DFT results

| Compound | Space group | System | Method | Remark | Result |
|---|---|---|---|---|---|
| Ti6CSe2 | C2/m | -2.4% (001) biaxial strain | DFT (PBEsol) | - | density of electronic states g(E) within roughly 0.2 eV on either side of the Fermi level 0.643 states/eV per atom; strain energy 13.34 meV atom⁻¹; average in-plane normal stress (+ tensile, − compressive) -6.391 GPa |
| CdSn2HgSe4 | P2/m | - | MS-B86bl | - | density of electronic states g(E) within roughly 0.2 eV on either side of the Fermi level 0.260 states/eV per atom |
| intermetallic FeAlSn | I4mm | - | MS1 | - | density of electronic states g(E) within roughly 0.2 eV on either side of the Fermi level 0.188 states/eV per atom; average Fermi velocity 5.985 10⁵ m/s; spin polarization around the Fermi energy 85.75 %; largest local magnetic moment (spin contribution) 1.258 Bohr magnetons |
| VSn2Se6 | P-31m | - | r2SCAN+rVV10+SOC | not the ground state; doubtful | density of electronic states g(E) within roughly 0.2 eV on either side of the Fermi level 0.411 states/eV per atom |